First-principles data

TiWNb2O8 (space group Cmmm) / PET-OMAD-S (machine-learned potential) / shear modulus (VRH average) 96.40 GPa / Hill Young's modulus EH 255.5 GPa / Poisson's ratio (Hill) 0.325 / longitudinal wave velocity of the polycrystalline aggregate 7.446 km s⁻¹ / vt (polycrystal) 3.788 km s⁻¹ / elastic Debye temperature θD 564.2 K
La2YLuO6 (space group R3) / MACE-MPA-0 (machine-learned potential) / shear modulus (VRH average) 49.38 GPa / Hill Young's modulus EH 130.1 GPa / largest normal-mode wavenumber at the simulation cell's Brillouin-zone center 536.0 cm^-1 / energy relative to the composition-weighted average of LaLuO3 and LaYO3 in their R-3 forms 1.323 meV per atom / Poisson's ratio (Hill) 0.318 / longitudinal wave velocity of the polycrystalline aggregate 5.275 km s⁻¹
Zn3Cd3TeS3Se2 (space group Cm) / PET-OMat-S (machine-learned potential) / shear modulus (VRH average) 20.68 GPa / Hill Young's modulus EH 54.69 GPa / largest normal-mode wavenumber at the simulation cell's Brillouin-zone center 290.8 cm^-1 / energy relative to the composition-weighted average of Cd3Zn3S4Se2 and Cd3Zn3Te4Se2 in their Cm forms 8.594 meV per atom / Poisson's ratio (Hill) 0.322 / longitudinal wave velocity of the polycrystalline aggregate 4.007 km s⁻¹
Ga5NP4 (space group Imm2) / GFN1-xTB (tight binding) / shear modulus (VRH average) 39.86 GPa / Hill Young's modulus EH 100.6 GPa / Poisson's ratio (Hill) 0.262 / estimated Vickers hardness (empirical correlation) 6.019 GPa / longitudinal wave velocity of the polycrystalline aggregate 5.601 km s⁻¹ / vt (polycrystal) 3.179 km s⁻¹